Simulation summary

Ti2FeAu (P4/mmm) by r2SCAN -> electronic density of states N(E_F) with SO coupling 0.71 per eV per atom
monoclinic tantalum telluride Ta2Te (C2/m, #12) by r2SCAN -> electronic density of states N(E_F) with SO coupling 0.40 per eV per atom
monoclinic rubidium neptunium plutonium telluride Rb2Np2PuTe6 (C2/m, #12) by r²SCAN+rVV10 -> electronic density of states N(E_F) with SO coupling 0.41 per eV per atom
CuAu3 (Pm-3m) by r2SCAN -> electronic density of states N(E_F) with SO coupling 0.27 per eV per atom